Calculated properties

α-aluminium oxide (R-3c, No. 167), Cr replacing Al, charge 0, spin 3/2, about C3 symmetry, nucleus: Al with 6 O at 1.84 to 1.98 Å, 3.26 Å from the atom with the most spin, mean of 3 alike; DD-PBE0 on HSE06 geometries; quadrupole coupling eQVzz/h of ²⁷Al: 2.23 MHz; net spin on the atom (in its Voronoi cell): 0.002 electrons
hexagonal gallium(III) nitride, Al-N pair (Al(Ga)–N(i)), charge +1, spin 1, about Cs symmetry, nucleus: Al with 4 N at 1.85 to 1.90 Å, part of the defect, 2.69 Å from the atom with the most spin; PBEsol on HSE06 geometries; quadrupole coupling eQVzz/h of ²⁷Al: 12.9 MHz; net spin on the atom (in its Voronoi cell): 0.042 electrons
2H-aluminium nitride, P replacing Al, charge -1, spin 1/2, about Cs symmetry, nucleus: Al with 4 N at 1.87 to 1.90 Å, 5.81 Å from the atom with the most spin, mean of 2 alike; r²SCAN on HSE06 geometries (remark: this charge is never the stable one); quadrupole coupling eQVzz/h of ²⁷Al: 1.99 MHz; net spin on the atom (in its Voronoi cell): 0.002 electrons
HfZrO4 (Pc), Al on Zr's site, polar orthorhombic phase, Hf and Zr in alternate (001) planes, charge +1, spin 1, about C1 symmetry, nucleus: Al with 6 O at 1.90 to 2.03 Å, part of the defect, 1.95 Å from the atom with the most spin; DD-PBE0 on HSE06 geometries (remark: a lower, rearranged state exists); quadrupole coupling eQVzz/h of ²⁷Al: 6.25 MHz; net spin on the atom (in its Voronoi cell): -0.015 electrons
monoclinic HfO2 (P21/c), Al on Hf's site next to interstitial H, charge +1, spin 1/2, about C1 symmetry, nucleus: Al with 6 O at 1.87 to 2.18 Å, part of the defect, 2.93 Å from the atom with the most spin; r²SCAN on HSE06 geometries (remark: a lower, rearranged state exists); quadrupole coupling eQVzz/h of ²⁷Al: 6.62 MHz; net spin on the atom (in its Voronoi cell): -0.003 electrons